Computed values

DFT (LDA) predicts that ScLiSeS (space group #187) (1 + 1 superlattice) has a CBM effective mass of 1.04 m₀.
DFT-PBE gives RbNbO3 (rubidium niobate) (space group #99) (remark: doubtful) a CBM effective mass of 0.50 m₀.
DFT-PBEsol gives Li2Rb2SeS (space group #11) (2 + 2 superlattice) a CBM effective mass of 0.28 m₀.
DFT (LDA) predicts that AlZnPS (space group #160) has a CBM effective mass of 0.19 m₀.
rev-vdW-DF2 predicts that PdBrCl (space group #13) (2 + 2 superlattice) has a CBM effective mass of 0.68 m₀.
DFT-PBE predicts that ZrHfPb2O6 (space group #99) (2 + 2 superlattice) has a CBM effective mass of 0.31 m₀.
DFT-PBE predicts that Zn4S2SeTe (space group #6) has a CBM effective mass of 0.13 m₀.
PBE+rVV10L gives rock-salt calcium monoselenide (space group #225) a CBM effective mass of 0.39 m₀.
DFT-PBEsol gives Na2TaNbO6 (space group R3) a CBM effective mass of 0.61 m₀.
DFT (LDA) predicts that InScB2O6 (space group #155) (2 + 2 superlattice) has a CBM effective mass of 0.65 m₀.
DFT (LDA) gives ZrBr2Cl2 (space group #3) (2 + 2 superlattice) (remark: doubtful) a CBM effective mass of 2.34 m₀.
GLLB-SC predicts that BaSrTi2O6 (space group Pmma) (2 + 2 superlattice) has a CBM effective mass of 0.76 m₀.
DFT-PBE gives SnGeSi4 (space group #119) (1 + 1 superlattice) a CBM effective mass of 0.29 m₀.
DFT (LDA) gives SnGe3S2TeSe (space group Pm) (2 + 2 superlattice) (remark: doubtful: the gap is so narrow that the bands may be inverted) a CBM effective mass of 0.18 m₀.
DFT (LDA) gives TlKTeCl6 (space group #166) (2 + 2 superlattice) (remark: doubtful) a CBM effective mass of 0.42 m₀.
DFT-PBEsol gives MgPbSe2 (space group #186) a CBM effective mass of 0.66 m₀.